AlH2Cl adsorbed on Al-terminated γ-TiAl(110) by rev-vdW-DF2 (remark: a bond is so stretched that an adsorbate may be little more than its pieces) -> shortest bond from adsorbate Al to surface Ti 2.64 Å, shortest bond from adsorbate Al to surface Al 2.77 Å, shortest bond from adsorbate H to surface Ti 1.83 Å, shortest bond from adsorbate H to surface Al 1.77 Å, Al-Cl bond length within the adsorbate 2.14 Å, Al-H bond length within the adsorbate 1.81 Å
AlBrCl adsorbed on Al-terminated Al3Ti(110) by rev-vdW-DF2 -> shortest bond from adsorbate Al to surface Ti 2.58 Å, shortest bond from adsorbate Al to surface Al 2.87 Å, shortest bond from adsorbate Br to surface Al 2.85 Å, shortest bond from adsorbate Cl to surface Al 2.64 Å, Al-Br bond length within the adsorbate 2.40 Å, Al-Cl bond length within the adsorbate 2.24 Å